Calculated properties

formula & case & theory & remark & potential energy (relative to the slab at rest and the projectile far away) [eV] \\
\hline
initially bare Si(100), with buckled dimers (p(2×2)), after adding 13.5 F per nm² & one impact of a neutral 25 eV Ar atom, incident along the normal, on a line that passes 1.99 Å from F 0.9 Å above the top and 1.23 Å from F 0.2 Å below the top, slab at 0 K, at the moment of the greatest force on the projectile & r2SCAN & not checked against measurements; one trajectory, not a mean & 5.83 \\
bare W(100) & one impact of a neutral 25 eV He atom, incident along the normal, on a line that passes 1.46 Å from W at the top and 1.59 Å from W at the top, slab at 0 K, at the moment of the greatest force on the projectile & r2SCAN+rVV10 on r2SCAN geometries & not checked against measurements; one trajectory, not a mean & 21.15 \\